Calculated properties

wurtzite GaN with In on 4.17% of the cation sites, stress-free, one quasi-random Ga46In2N48 cell by LDA (remark: not checked against measurements) -> static dielectric constant perpendicular to c at fixed strain 9.86, static relative permittivity εr along c at constant strain 10.87
MoI₃(ads) → MoI₂(ads) + I(ads) on Si-terminated Mo₃Si(110) by r2SCAN+rVV10//rev-vdW-DF2 (remark: this method puts whole depositions too far uphill) -> ΔEr (each adsorbed species calculated separately) 0.13 eV
amorphous indium gallium zinc oxide with an atomic ratio of In:Ga:Zn = 4:2:3, hydroxyl's H at interstitial H (charge +1) by LAK on r2SCAN geometries (remark: such values missed their lab check, which had only other elements; a learned potential made the glass; some sites aren't minima in HSE06; some sites include a lasting rearrangement of the glass) -> ²H C_Q magnitude (mean of the 6 sites on O bonded to 1 In and 2 Zn) 0.249 MHz
isolated slab with 8 metal-atom layers built from bulk ferroelectric Pca21 ZrO₂ in the (010) orientation, polar axis: c, in-plane lattice: relaxed, reference area: as cut, adsorbates: none by r2SCAN+rVV10 (remark: this method missed its lab check) -> expansion (+) or contraction (−) of the 1–2 cation layer spacing relative to bulk (numbering starts at the outermost layer, both faces averaged) -3.6 %, expansion (+) or contraction (−) of the 2–3 cation layer spacing relative to bulk (numbering starts at the outermost layer, both faces averaged) 0.3 %, expansion (+) or contraction (−) of the 3–4 cation layer spacing relative to bulk (numbering starts at the outermost layer, both faces averaged) -0.5 %, expansion (+) or contraction (−) of the 4–5 cation layer spacing relative to bulk (numbering starts at the outermost layer, both faces averaged) 0.0 %
4H-SiC in P6₃mc, #186, silicon–carbon divacancy, 4H polytype, charge +1, spin 3/2, on the hexagonal site of C and the hexagonal site of Si, about C3v symmetry, nucleus: Si with 4 C at 1.88 to 1.89 Å, 3.58 Å from the atom with the most spin, mean of 3 alike by PBEsol on HSE06 geometries (remark: a state with opposed spins is lower; not HSE06's ground state; not a gapped ground state in this method; the isotropic part lacks core polarization) -> A_iso(²⁹Si) 0.58 MHz, ²⁹Si anisotropic hyperfine parameter b (with A∥ = a + 2b) -0.10 MHz
polar Pca2_1 HfO₂(001) slab between the N faces of two NbN(111) electrodes shorted together, 8 cation layers thick, NbN (NaCl structure) strained to the film's in-plane lattice, single-domain state, abrupt interfaces, polarization zero at cubic fluorite by r2SCAN+rVV10 (remark: not checked against measurements; an electrode reconstructed) -> film-center-to-bulk ratio of out-of-plane polarization 119 %
F-terminated β-Ga₂O₃(010) (11.6 F/nm²), reaction GaI* + F* + SiI4(g) → GaI2* + SiFI3(g) at a top Ga atom (originally bonded to 3 F and 2 O), periodic surface cell, 1.37 nm² in area by r2SCAN+rVV10 (remark: not checked against measurements; a state may be metastable; the surface is metastable, as it has a lower form) -> energy change on ligand uptake -0.12 eV
amorphous indium gallium zinc oxide with an atomic ratio of In:Ga:Zn = 2:2:1, In atom (bonded to 6 O at 2.15 to 2.36 Å), quenched, defect-free, sample ID 7 by r2SCAN (remark: such values missed their lab check, which had only other elements; a learned potential made the glass) -> ¹¹⁵In nuclear quadrupole coupling constant (C_Q) 101 MHz, EFG tensor asymmetry 0.63
Ni(tmeda)Cl₂* + AlH₃* → Ni(tmeda)Cl* + AlH₃Cl* on the Al/Ni-terminated NiAl(110) surface, tmeda: tetramethylethylenediamine by harmonic transition-state theory on RPBE//rev-vdW-DF2 (remark: the saddle has no imaginary mode on a rigid slab; further bonds break past the saddle) -> log10 of the forward rate coefficient in s⁻¹ per surface site at 200 °C, for unit coverages of the reactants 10.6, log10 of the forward rate coefficient in s⁻¹ per surface site at 300 °C, for unit coverages of the reactants 11.0, log10 of the forward rate coefficient in s⁻¹ per surface site at 400 °C, for unit coverages of the reactants 11.3, log10(k_rev/s⁻¹) at 300 °C, per site at unit coverages -0.4
cubic Cu in Fm3̄m, #225, adsorbed O* on the (111) facet, unreconstructed, with the A step (close-packed, with a square microfacet), on the vicinal (557) surface with terraces 12.4 Å wide, one O per 7.6 Å of step, with O at the step, in an fcc hollow, bonded to 2 Cu of the step's foot and 1 Cu of the terrace by PBEsol -> vertical position with respect to the bulk-terminated step edge (positive upward) -0.78 angstrom, lateral position relative to the bulk-terminated step edge (lower-terrace side positive) 2.08 angstrom, shortest O-Cu interatomic distance 1.92 angstrom
the gas-phase ion-pair formation e⁻ + SiMeEt → SiMe⁺ + C2H5⁻ + e⁻ by CCSD(T)//ωB97X-D3(BJ) (remark: not checked against measurements) -> thermodynamic threshold energy at 0 K 10.22 eV
a-Al₂O₃ with a surface OH coverage of 7.2 per nm², reaction [C2H5O]* + MoO2Cl2 → Cl* + [C2H5O]MoO2Cl at a full inhibitor layer of ethanol (bound by EtOH + OH* → C2H5O* + H2O; 5.4 per nm²), less one molecule per cell,, 1.11 nm² periodic slab, gas held at 10 Pa by transition-state theory on optB88-vdW//r2SCAN+rVV10 (remark: not checked against measurements; one patch of a glass that a learned potential made; the slab has a lower form; with estimated vibrations) -> log10 of the site-normalised net rate (s⁻¹) at 250 °C, parallel reactions not considered 3.8, log10 of the site-normalised net rate (s⁻¹) at 400 °C, parallel reactions not considered 2.8, log10 of the site-normalised net rate (s⁻¹) at 550 °C, parallel reactions not considered 2.1
alpha-Co, vacancy-mediated Zn diffusion on the Co sublattice, path: the lowest for long-range travel within one plane by PBEsol (remark: a rival form or path lies close; the same calculation in RPBE missed its lab check) -> ΔVm (> 0 if the migration barrier rises under compression) 1.3 Å3, ∂Em/∂ε_biax in the (001) plane, tensile strain positive -54 meV/%, minimum strain derivative of the migration barrier over orientations, uniaxial stress along [100] (tensile strain positive) -46 meV/%, upper limit over orientations of the slope of hopping barrier versus tensile strain, uniaxial loading along [100] 38 meV/%
orthorhombic MoZrGe in Pnma, #62, crystal structure from r2SCAN, cell edges b, a, c in order of increasing length by HSE06 + Boltzmann transport with a constant relaxation time (remark: the same calculation in r2SCAN missed its lab check on Hall coefficients for a constant mean free path; a component's sign depends on the scattering that is assumed) -> ordinary Hall effect (OHE) coefficient in a weak a-axis magnetic field at 295 K (negative for electrons) 0.299 ×10⁻¹⁰ m³/C, initial slope dρ_H/dB of the ordinary Hall resistivity for B ∥ b at 295 K (negative if electron-like) -7.49 ×10⁻¹⁰ m³/C, ordinary part of the weak-field Hall coefficient at 295 K for H//c (RH < 0 if electron-like) 2.89 ×10⁻¹⁰ m³/C, ordinary ⟨RH⟩ (295 K, B → 0, orientation average) -1.44 ×10⁻¹⁰ m³/C
dissociative electron attachment to gas-phase (CF₃)₂CHOH yielding H⁻ and (CF₃)₂COH, parent molecule: hexafluoroisopropanol by r2SCAN-D4//ωB97X-D3(BJ) (remark: not checked against measurements) -> thermodynamic threshold energy at 0 K 3.14 eV
amorphous indium-gallium oxide (1:1 In:Ga), O atom (bonded to 2 In and 1 Ga; to 3 In and 1 Ga without the defect; 1.46 Å from the defect) at interstitial H (charge +1; as a hydroxyl; nearest metals Ga at 2.4 Å, In at 2.7 Å, Ga at 2.8 Å, In at 2.9 Å and In at 3.1 Å) by r2SCAN (remark: such values missed their lab check; a learned potential made the glass; includes a lasting rearrangement of the glass) -> C_Q(¹⁷O) 2.52 MHz, EFG tensor asymmetry 0.74
CH₃CHCHC* → CH₃CCHC* + H* on Ru(101̄5) by r2SCAN+rVV10//rev-vdW-DF2 (remark: not checked against measurements) -> ΔEr (each adsorbed species calculated separately) -0.45 eV
fourth transition state in the aqueous cleavage of the Si-N bond of Si(NH2)3-N(SiH3)2 (a cluster model of silicon nitride) by HF2⁻ with NH4⁺, 3 further explicit waters, etchant at 1 mol/L, its parts already together, associative path; at this point: Si-N breaks and H transfer by B3LYP-D4/C-PCM -> Si–N_LG distance (LG: leaving group) 2.857 angstrom, imaginary-mode frequency νi (magnitude) 113 cm⁻¹
tetragonal Cu₂BaSb₂ in P4/nmm, #129, DFT-r2SCAN optimised crystal structure by HSE06 + Boltzmann transport with a constant mean free path (remark: the same calculation in r2SCAN missed its lab check; so anisotropic that a polycrystal's value can lie far from the mean) -> ordinary Hall effect (OHE) coefficient in a weak a-axis magnetic field at 295 K (negative for electrons) 7.38 ×10⁻¹⁰ m³/C, ordinary part of the weak-field Hall coefficient at 295 K for H//c (RH < 0 if electron-like) 2.31 ×10⁻¹⁰ m³/C, ordinary ⟨RH⟩ (295 K, B → 0, orientation average) 5.69 ×10⁻¹⁰ m³/C
a-SiO₂ with a surface OH coverage of 4.1 per nm², reaction O-[C4H12NSi]* + RuCp2 → O-Ru(C5H5)* + [C4H12NSi]C5H5 (RuCp2 = bis(cyclopentadienyl)ruthenium) at a full inhibitor layer of bis(dimethylamino)dimethylsilane (bound by SiMe2(NMe2)2 + H* → SiC4H12N* + C2H7N; 2.1 per nm²), 1.45 nm² of surface per supercell by r2SCAN+rVV10 (remark: not checked against measurements; a higher saddle may lie on the way; from a constrained structure, not a true saddle; one patch of a glass that a learned potential made; the slab has a lower form) -> transition-state energy referenced to the reactants at infinite separation 3.50 eV, activation barrier relative to the adsorbed state 4.22 eV
dangling bond on a Ga atom back-bonded to two As and one O, near the interface between Al₂O₃ and In₀.₅Ga₀.₅As(001) terminated by cations, 0.5 Å into the In0.5Ga0.5As from interface 1, the upper cation-terminated (001) face of In0.5Ga0.5As against Al2O3, total charge +1, reaction: Ga-H + H in a bond of the channel → bare Ga + H2 by r2SCAN + harmonic transition-state theory (remark: one path at one site in one model; the bonds that change differ from those named; the products have a lower arrangement; only H's modes are counted; no tunnelling; not checked against measurements) -> H/D KIE for the reverse step at 125 °C 2.6, H/D KIE for the reverse step at 400 °C 2.2
orthorhombic AlAuY in Pnma, #62, crystal structure from r2SCAN, cell edges b, a, c in order of increasing length by r2SCAN -> a-axis ρ₀λ figure of merit in the constant-mean-free-path approximation 27.8 ×10⁻¹⁶ Ω m², b-axis ρ₀λ figure of merit in the constant-mean-free-path approximation 11.3 ×10⁻¹⁶ Ω m², c-axis ρ₀λ figure of merit in the constant-mean-free-path approximation 24.9 ×10⁻¹⁶ Ω m², ρ0λ from the directionally averaged conductivity in the constant-mean-free-path approximation 18.2 ×10⁻¹⁶ Ω m²
CH₃CH₂CH₃(ads) → CH₃CH₂CH₂(ads) + H(ads) on Al-terminated Al₃Ta(110) by r2SCAN+rVV10//rev-vdW-DF2 (remark: the same calculation in rev-vdW-DF2 missed its lab check) -> intrinsic activation energy of the surface step, from the adsorbed reactant 1.70 eV, ETS relative to the gas-phase reactant 1.41 eV
wurtzite AlN with Zn on 12.5% of the cation sites and Ge on 12.5% of the cation sites, stress-free, one quasi-random Al36Zn6Ge6N48 cell by PBEsol (remark: the same calculation in HSE06 missed its lab check) -> calculated energy band gap (counting any defect levels) 1.98 eV
wurtzite AlN, interstitial Mg diffusion, path: the lowest for long-range travel within one plane, charge +2 by PBEsol (remark: a rival form or path lies close; not checked against measurements) -> lowest principal component of the activation elastic dipole tensor, transition state minus the orientation average of the ground state (positive if the crystal expands) -1.0 eV, ΔP2 (ΔP1 ≤ ΔP2 ≤ ΔP3), principal values of the saddle-point elastic dipole minus the orientation-averaged ground-state dipole, positive = expansive 1.3 eV, largest principal value of the saddle-point elastic dipole tensor relative to the orientationally averaged ground-state dipole tensor (positive for lattice expansion) 4.7 eV
amorphous In-Ga oxide (In:Ga = 3:1), O atom (bonded to 3 In; 3.85 Å from the defect) at an O vacancy (charge +2; the missing O was bonded to 4 In and 1 Ga; nearest metals Ga at 2.2 Å, In at 2.2 Å, In at 2.4 Å, In at 2.5 Å and In at 2.6 Å) by HSE06 on r2SCAN geometries (remark: such values missed their lab check; a learned potential made the glass; includes a lasting rearrangement of the glass) -> C_Q(¹⁷O) -3.31 MHz
the product complex of the gas-phase ligand exchange CuCl + AlI3 → CuI + AlClI2, singlet by ωB97X-D3(BJ) -> d(Cu–Cl) for the bond broken by the reaction 4.12 angstrom, bond order (Mayer) of the Cu–Cl bond broken on going from reactants to products 0.00, d(Al–I) for the bond broken by the reaction 2.64 angstrom, bond order (Mayer) of the Al–I bond broken on going from reactants to products 0.67, r_Cu–I (bond formed during the reaction) 2.45 angstrom, copper-iodine bond order from Mayer analysis for the bond that the reaction forms 0.76
Mo dopant at the coincident-lattice interphase boundary between Ru(0001) and body-centred cubic Ta(110), 0.76 nm² of interface per solute atom, supercell with 6:5 surface cells, rotation angle 19.5°, in-plane strains in Ta of 0.2% and -1.8% by PBEsol (remark: not checked against measurements; an idealized interface, with no sites tried inside the Ta) -> lowest segregation energy, referenced to a substitutional site in bulk Ru (negative values favour segregation) -0.11 eV
EtSH adsorbed on bare monoclinic HfO2(001), coverage 0.95 per nm², reacted: split into C2H5S (on Hf) and H (on O), 1 S-H bond opened by HSE06-D3//r2SCAN+rVV10 (remark: not checked against measurements; the surface is metastable, as it has a lower form; other products may be lower) -> ΔE_ads, reactive, from the gas phase (exothermic < 0) -2.14 eV
H adatom on Co/Si-terminated CoSi(100) at an initial Si adatom coverage of 14.1 nm⁻², slab area 1.56 × 10⁻¹⁴ cm² per cell by rev-vdW-DF2 -> shortest adsorbate-to-substrate H–Si bond distance 1.51 angstrom
aqueous conversion of [Ta(H3SiO4)(OH)4(H2O)] (distorted octahedral, singlet, ligand bound by 1 O, protonated at O ×3) to [Ta(H3SiO4)(OH)4] (trigonal bipyramidal, singlet, ligand bound by 1 O, protonated at O ×3), balanced by liquid water; ligand, in any protonation state: silicate by LC-ωPBE-D3(BJ)/SMD//B3LYP-D4 with no outer waters (remark: not checked against measurements) -> standard Gibbs free energy change at 25 °C 16.8 kJ/mol
bare (110) face of tungsten, reaction CH3O3S* + H2O → MeSO3H + OH* at a full inhibitor layer of methanesulfonic acid (bound by MeSO3H → CH3SO3* + ½ H2; 6.1 per nm²), 1.48 nm² of surface per supercell by RPBE//r2SCAN+rVV10 (remark: r2SCAN+rVV10 missed its lab check on layers' densities and losses) -> E(adsorbed products) − E(separated reactants) 1.03 eV, reaction energy between isolated reactants and isolated products -1.07 eV, desorption energy of the gaseous by-product -2.09 eV